First-principles data

clean Cu(111), reaction Ru(PhEt)(Et-chd) → Ru(PhEt)* + Et-chd* (Ru(PhEt)(Et-chd) = (1-ethyl-1,4-cyclohexadiene)(ethylbenzene)ruthenium) at a full inhibitor layer of aniline (bound by aniline → C6H6N* + ½ H2; 5.4 per nm²), at a gas pressure of 10 Pa, in a 1.48 nm² simulation cell
functional: transition-state theory on r²SCAN+rVV10
remark: not checked against measurements; a surface atom is drawn up, over an unknown barrier; from a constrained structure, not a true saddle; the final products' energy is unknown; with estimated vibrations
log10 of the net rate per site in s⁻¹, ignoring competing reactions (150 °C): -38.9
log10 of the net rate per site in s⁻¹, ignoring competing reactions (250 °C): -31.4
log10 of the net rate per site in s⁻¹, ignoring competing reactions (350 °C): -26.2